Calculated properties

- In2ScZn, film, in (001) orientation,, thickness ≈ 7 Å, indexed as {0001} in the underlying hexagonal cell, Ga substituted for the outermost In: TM work function 3.83 eV
- N2TeZr2 (space group P-3m1), Ta at the Zr position, substituted fraction x = 1/12: DFT-LDA electronic density of states near the Fermi level (within about 0.4 eV) 0.155 states/eV per atom
- FePd2SSe (space group Ima2): HSE12s calculated band gap E_g 0.00 eV
- Rh3Sn (space group I4/mmm), Bi at the Sn position, substituted fraction x = 1/8: DFT-LDA electronic density of states near the Fermi level (within about 0.4 eV) 1.122 states/eV per atom
- CoNiSi2Yb (space group F222): r2SCAN meta-GGA (remark: 4f moments left out) magnetic moment 0.19 μB per atom
- C2Ge6Si5Sn3 (space group P1), neutral Si-site vacancy (site 1 of 5), 32 atoms per supercell, pure elements as reference: LAK (remark: doubtful: it includes the strain energy of another functional's geometry) formation enthalpy 0.34 eV
- CdPb3S5Sn (space group R3m), (11-20) slab, 6.1 Å thick film: r2SCAN meta-GGA conduction band minimum below the vacuum level 4.08 eV
- MoPt4 (space group I4/m), (100) slab, 6.2 Å thick film: GGA-PBEsol work function 5.37 eV
- HfO8Sr4Ti (space group Cmmm): r2SCAN meta-GGA (remark: doubtful) electron effective mass m* 0.71 m₀
- H2Sr2Te (space group I4/mmm), (100) slab, 8.2 Å thick film: GGA-PBEsol specific surface energy 0.86 J m⁻²
- Al3As9GaIn5 (space group P1), large pair separation: r2SCAN0 calculated largest gap near E_F 2.032 eV, calculated HOMO-LUMO energy gap ΔE_HL 2.032 eV
- CoPdTiZr, film, in (110) orientation,, thickness t ≈ 8 Å (ordered-cell indices), Fe substitution at the outermost Co sites: r2SCAN meta-GGA electronic density of states near the Fermi level (within about 0.2 eV) 0.771 states/eV per atom
- MnPd4Ti3 (space group P4/mmm): r2SCAN meta-GGA B_0 175 GPa
- Cu7Si (space group Fm-3m), As substituting for Si, 1 in 4: HSE06 hybrid DFT electronic density of states near the Fermi level (within about 0.4 eV) 0.195 states/eV per atom
- Al3AuY4 (space group P4/mmm), neutral native Y interstitial, 32 atoms per supercell, pure elements as reference: r2SCAN+SOC (remark: doubtful: it includes the strain energy of another functional's geometry) formation enthalpy 2.40 eV
- Mg6La2Si3 (space group P31m): r2SCAN meta-GGA lattice parameter along the a axis 8.213 angstrom, lattice parameter c 4.355 angstrom